Task: estimate the PBEsol result for Ni9Y2Mg in No. 160 (-1.5% biaxial strain in the (10-10) plane).
Answer: net magnetic moment 0.1 μB/atom